With GGA-PBE, we obtain for a sheet of Pb2SO (remark: doubtful: the cell and its end members may not have kept one structure) an alloy formation energy referenced to the corresponding PbO and PbS sheets of 259.7 meV per atom.